{"compound": "Pca2_1 HfO2 (010) slab in vacuum (6 cation layers)", "system": "c as the polar axis, uptake of 2 HF per surface in a 26 Å² cell", "method": "r2SCAN+rVV10", "remark": "not checked against measurements; sensitive to the arrangement of H", "absolute difference in E_vac between the top and bottom surfaces [eV]": 0.00, "ionization energy shift with respect to the bare film (referenced to the bulk band edge, average of both faces) [eV]": 0.04}